DFT results

With r²SCAN, we obtain for substitutional Mo on the Si site at the Si-core 90° Shockley partial in the basal plane of SiC [P63mc, No. 186] (4H polytype, Burgers vector 1/3⟨1-100⟩, line along ⟨11-20⟩, glide plane (0001), core structure: glide set, with the single-period reconstruction, one defect per 12.3 Å of line) (remark: not checked against measurements) a core-site defect level (+1/0) above bulk Ev of 1.04 eV, a core-site defect level (0/-1) above bulk Ev of 1.86 eV, a Fermi level above the bulk VBM at which the defect in the bulk changes between charge states +2 and +1 of 0.33 eV and a Fermi level above the bulk VBM at which the defect in the bulk changes between charge states +1 and 0 of 0.88 eV.